According to r2SCAN, the (010) facet of hafnium tantalum niobium carbide (HfTa2Nb2C5) [Imm2] (6.7 Å film) (remark: doubtful: the k-mesh, or the interpolation on it, may be too coarse) has an average DOS within approximately ±0.2 eV of the Fermi level of 0.281 states/eV per atom.

At the r2SCAN level, the (110) facet of magnesium iridium silicide (MgIr2Si) [Fm-3m] (6.3 Å film) shows an average DOS within approximately ±0.2 eV of the Fermi level of 0.523 states/eV per atom.

According to PET-MAD-S 1.6 (machine-learned potential), K2WCl6 [Fm-3m] has a highest phonon frequency at q = 0 for the cell used in the calculation of 355.1 cm-1.

According to r2SCAN+D3(BJ), a sheet of Ga2SeS [P3m1] (2 layers) has a computed minimum vertical band gap of 2.230 eV.

According to SevenNet-0 (machine-learned potential), Sc6Ga2BAl3N12 [P31m] has an E_f of -1.24 eV atom⁻¹.

According to PBEsol, Ce substituting for Y in YIn2AlO6 [R3] (25% Ce) (remark: doubtful: the moment doesn't fit the electron count, so bands are partly filled on this k-mesh) has a computed largest eigenvalue gap in the neighborhood of the Fermi level of 2.397 eV and a computed gap between the highest occupied and lowest unoccupied levels of 0.000 eV.

According to PET-OMAD-S (machine-learned potential), Ge2P2Te [P-3m1] (remark: doubtful: it includes the strain energy of another functional's geometry) has an E_f of 0.10 eV atom⁻¹.

At the r2SCAN level, a neutral potassium vacancy in potassium copper selenide (KCu4Se3) [P4/mmm] (32-atom cell) shows an average DOS within approximately ±0.4 eV of the Fermi level of 0.538 states/eV per atom.

According to vdW-DF-C09, bismuth at the magnesium position (site 1 of 2) in TiMg2GeO6 [R3] (1 in 8) (remark: doubtful: the moment doesn't fit the electron count, so bands are partly filled on this k-mesh) has a net magnetic moment of the simulation cell (spin only) of 0.823 Bohr magnetons and a highest spin moment of any atom of 0.173 Bohr magnetons.

At the r2SCAN level, the (010) surface of Al2AsN [Cm] (8.9 Å film) shows a conduction band minimum below the vacuum level of 3.71 eV.

At the SevenNet-l3i5 (machine-learned potential) level, ordered Ge0.75Si0.25(110) [C2/m] (3.8 Å film, hydrogen-capped) shows a surface formation energy with respect to the bulk and H2 molecules of 0.412 J m⁻².

At the r2SCAN level, a (111) film of Ru (about 11 Å thick, with Cu for the outermost Ru) shows an E_vac − E_F of 4.73 eV.